Calculated properties

1. OH-terminated α-cristobalite SiO<sub>2</sub>(101) with 4.9 single Si-OH groups per nm², band of the O-H stretch of OH bonded to Hf and Si (one mode per cell) at the reacting site before the step Hf-O-H* + Ti(OMe)4 → Hf-O-Ti(OMe)3* + MeOH (earlier: HfCl4 binds at O-H and loses Cl as HCl, then H2O replaces the grafted group's Cl with OH, releasing HCl (three times)), lateral cell size 1.6 nm²: DFT-PBEsol (remark: not checked against measurements) IR intensity per cell with the field normal to the surface 23 km/mol
2. W(110)-(2×1)-O (θ = 1/2, 3-fold hollow sites), Si atom (in C3H9Si; bonded to 3 C, and to O of the surface) of the adsorbed product of the step SiMe3(NMe2) → SiMe3* + NMe2*, surface coverage 0.88 nm⁻²: PBEsol ΔSCF on r2SCAN+rVV10 geometries (remark: its lab check passed, but had no case like this; the product may have lower forms) Si 2p3/2 BE (vs. E<sub>F</sub>, one-point calibration to experiment) 101.12 eV
3. m-HfO<sub>2</sub>, V<sub>O</sub>–V<sub>O</sub> complex, 4-fold Hf-coordinated O site (mean distance 2.20 Å) and 4-fold Hf-coordinated O site (mean distance 2.20 Å), total magnetic moment 0 μB for q = 0 and 1 μB for q = -1, metastable configuration for q = 0: HISS (remark: the host also self-traps holes; such values missed their lab check) emission FWHM at 0 K for hole capture in charge state -1 0.45 eV
4. amorphous GaZnO_x (Ga/Zn = 1/5), O atom (bonded to 1 Ga and 3 Zn; 3.66 Å from the defect) at an O vacancy holding one H (charge +1; as H on metal; the missing O was bonded to 2 Ga and 1 Zn; nearest metals Ga at 1.7 Å, Zn at 2.0 Å, Ga at 2.9 Å, Zn at 3.1 Å and Ga at 3.4 Å): DFT (r2SCAN) (remark: such values missed their lab check; a learned potential made the glass) oxygen-17 quadrupolar coupling C_Q -2.81 MHz, electric field gradient asymmetry parameter 0.64
5. bare amorphous Al2O3, etch step CH2F2(g) → CH2F (on 1 Al and 1 O) + F (on 1 Al) (CH2F2 breaking its C-F bond), 1.11 nm² cell: r2SCAN+rVV10 (remark: not checked against measurements; one patch of a glass that a learned potential made) energy of adsorption before reaction (negative = favourable) -0.80 eV, energy change on forming the product from the separated reactants -2.80 eV
6. the gas-phase dissociation SnH(OMe)3 → Sn(OMe)3 + H: CCSD(T)//ωB97X-D3(BJ) (remark: not checked against measurements) bond dissociation energy D_0 3.05 eV
7. rutile GeO<sub>2</sub>, vanadium atom occupying a germanium lattice site, charge -1, spin 1, about D2h symmetry, nucleus: Ge with 6 O at 1.84 to 1.93 Å, 2.87 Å from the atom with the most spin, mean of 2 alike: hybrid DFT (HSE06) (remark: the isotropic part lacks core polarization) ⁷³Ge A-tensor principal component with the smallest absolute value -13.0 MHz, ⁷³Ge A-tensor principal component (second largest in magnitude) -13.0 MHz, germanium-73 hyperfine interaction along the principal axis of strongest coupling -13.5 MHz
8. interstitial Ir in OH-containing a-SiO<sub>2</sub> at one OH group per six Si, q = +2 e, Fermi level in mid-gap, arithmetic mean over the global-minimum sites of the cells: DD-PBE0 on r2SCAN geometries (remark: not checked against measurements; the glass is a bond-switching model) incorporation energy relative to an isolated Ir atom -1.09 eV
9. Cu (Fm-3m), Bi solute substituting for Cu at the 60° dislocation with Burgers vector 1/2⟨110⟩, Burgers vector b = 1/2⟨110⟩, ξ = ⟨110⟩, glide on (111), linear defect density of 1 per 7.6 Å: DFT-PBEsol nearest-neighbor distance of Bi in the bulk 2.61 Å, q_Löwdin(Bi), bulk -0.75 e
10. OsAl (Pm-3m), free-standing 2.97 nm thick (110) film, 14 atomic layers: RPBE on rescaled r2SCAN geometries Fermi-level DOS per atom 0.761 states/(eV atom)
11. amorphous InZnO_x (In/Zn = 1/3), O atom (bonded to 1 In and 3 Zn; 2.02 Å from the defect) at an O vacancy (charge +2; the missing O was bonded to 2 In and 2 Zn; nearest metals Zn at 2.3 Å, Zn at 2.4 Å, In at 2.5 Å, In at 2.6 Å and Zn at 2.9 Å): DFT (r2SCAN) (remark: not checked against measurements; a learned potential made the glass; without the cell's charged background, about 0.2 eV higher per unit of positive charge; with the core hole its sign may differ) initial-state contribution to the O 1s binding energy shift from the average over O atoms in the defect-free film 0.34 eV, O 1s binding energy shift without final-state effects, relative to the same atom in the absence of the defect 0.48 eV
12. the reaction Co2(CO)8(g) + SiH2Cl2(g) → Co2Si(s) + 8 CO(g) + 2 HCl(g): r2SCAN+rVV10//rev-vdW-DF2 (remark: this method missed its lab check, putting depositions too far uphill) electronic energy of reaction 6.82 eV, reaction free energy ΔG(T = 200 °C, p<sub>i</sub> = 1 bar for each gas) 0.94 eV, reaction free energy ΔG(T = 300 °C, p<sub>i</sub> = 1 bar for each gas) -0.18 eV, reaction free energy ΔG(T = 400 °C, p<sub>i</sub> = 1 bar for each gas) -1.29 eV
13. Si vacancy near the interface of HfO<sub>2</sub>/SiO<sub>2</sub> on Si<sub>0.75</sub>Ge<sub>0.25</sub>(001) pseudomorphically strained to Si, 7.3 Å into the Si<sub>0.75</sub>Ge<sub>0.25</sub> from interface 4, the lower (001) face of Si<sub>0.75</sub>Ge<sub>0.25</sub> against SiO<sub>2</sub>, site bonded to 1 Ge + 3 Si: HISS (remark: one site in one model; a nearby site is lower; a lower state of another sort isn't counted; includes a wider rearrangement of the stack; not converged with the cell's size; the same calculation in HSE06 missed its lab check) effective Hubbard correlation energy U of the defect at charge -1 0.33 eV
14. wurtzite ZnO (P63mc), Pb on Zn's site, net spin 0 μB at charge +2 and 1 μB at charge +1: DD-r2SCAN + one-dimensional multiphonon theory with HSE06 coupling (remark: from an extrapolated curve; such values missed their lab check badly, and real capture can be far faster) electron capture cross section by direct multiphonon emission at room temperature for the defect in charge state +2 4.4e-15 cm²
15. O_i point defect near the interface of a-SiO<sub>2</sub> on a-InGaZnO<sub>4</sub>, a-InGaZnO<sub>4</sub>, 4.7 Å from interface 1, neighbours 1 Ga + 1 In + 1 O at q = +2, 2 Ga + 2 In at q = -2: DFT (r2SCAN) (remark: one site in one model; the glass itself may hold the carrier; includes a wider rearrangement of the stack; the defect moves or rebonds away from this site; not converged with the cell's size; the same calculation in HSE06 missed its lab check) (0/-2) charge transition level above the VBM of amorphous InGaZnO<sub>4</sub> 0.92 eV
16. Co(0001) (clean surface), surface Co atom (bonded to H and 9 Co; level with the adsorbate-free surface's top heavy atom; one of 4 alike) beside the adsorbed product of the step H2 → H* + H* (H2 dissociates at a bond to H), surface coverage 1.19 nm⁻²: PBEsol ΔSCF on r2SCAN+rVV10 geometries (remark: its calibration, in a metal, may not carry over; the product may have lower forms; about the mean of a spin-split line) Co 2p3/2 BE (vs. E<sub>F</sub>, one-point calibration to experiment) 778.18 eV
17. HfSiO4 (I41/amd), P on Si's site next to P on Si's site, charge 0, C1 symmetry, local vibrational mode: the only one: HSE06 at r2SCAN's lattice (remark: its lab check passed, but had no case like this; the structure may be metastable in r2SCAN; may lie within the host's longitudinal optical band) harm. freq. 1155 cm^-1
18. bulk crystalline YF<sub>3</sub> (Pnma), etch reaction YF3(s) + 3 HI(g) → YI3(g) + 3 HF(g): r2SCAN+rVV10 overall energy of reaction per atom etched 5.07 eV
19. homogeneous gas-phase protolytic reaction between GaH(CH<sub>3</sub>)<sub>2</sub> and H<sub>2</sub> producing GaH<sub>2</sub>(CH<sub>3</sub>) and CH<sub>4</sub>: ωB97X-D3(BJ) length of the reacting Ga–C bond in the first reactant 1.97 Å, Ga–C Mayer bond order in the first reactant (reacting bond) 1.03, Ga Hirshfeld charge (first reactant) 0.47 e, H–H distance of the second reactant's reacting bond 0.76 Å, MBO of the reacting H–H bond in reactant 2 1.00
20. gas-phase ion-pair formation e⁻ + MnCp(CO)(CNMe) → MnCp(CNMe)⁻ + CO⁺ + e⁻, CNMe: methyl isocyanide: r2SCAN-D4//ωB97X-D3(BJ) (remark: not checked against measurements; a ground state's spin is unsure) thermodynamic energy threshold E<sub>thr</sub> at 0 K 15.08 eV
21. single nickel atom in place of Si in the top plane of the Mo/Si-terminated tetragonal MoSi<sub>2</sub> (110) surface: rev-vdW-DF2 vertical offset of Ni above the highest atoms of the clean substrate 0.12 Å, Ni displacement from the ideal lattice site 0.14 Å, shortest d(Ni–Si) 2.57 Å, shortest d(Ni–Mo) 2.59 Å, AIM atomic charge q_Ni -0.18 e, maximum displacement of the host atoms 0.06 Å
22. amorphous InZnO_x (In/Zn = 1/1), O atom (bonded to 4 In at 2.12 to 2.22 Å), undefected host, quenched structure no. 6: HSE06 on r2SCAN geometries (remark: such values missed their lab check; a learned potential made the glass) oxygen-17 quadrupolar coupling C_Q -1.99 MHz
23. CH<sub>3</sub>CH(CH<sub>3</sub>)OH* dissociating to CH<sub>3</sub>C(CH<sub>3</sub>)OH* + H* on Ru(0001) at 3.1 Me-amd/nm², 1.59 nm² cell, Me-amd: N,N'-dimethylacetamidinate: RPBE//rev-vdW-DF2 (remark: the barrier may be too high, as the path starts above the reactants' lowest state) energy of the activated complex relative to the reactant in the gas phase 3.67 eV
24. reaction Sc(cyclo[C(CH2)CHCHCHCH])* → Sc* + cyclo[C(CH2)CHCHCHCH]* on Sc/Si-terminated ScSi(010) (axes c < a < b): rev-vdW-DF2 (remark: this method missed its lab check) activation energy from the adsorbed reactant 1.56 eV